Computed values

Mg3RhCu2In3 [P-62m] | PBEsol | frequency of the lowest Γ-point optical mode (negative values denote imaginary frequencies) 40.00 cm^-1
IrRh$_3$P$_8$ [#1] | PBEsol | electron effective mass 1.63 m_0
ZrIrCo4 [F-43m], Rh substituting for Co, 1 in 16 | OFR2 (remark: doubtful: it includes the strain energy of another functional's geometry) | substitution energy 0.18 eV
Yb$_5$Cu$_2$Cd [#140], neutral Cd-on-Yb antisite (Cd$_{Yb}$) (14-fold site), 32-atom cell | HSE03 (remark: doubtful) | density of electronic states g(E) within roughly 0.4 eV on either side of the Fermi level 0.550 states/eV per atom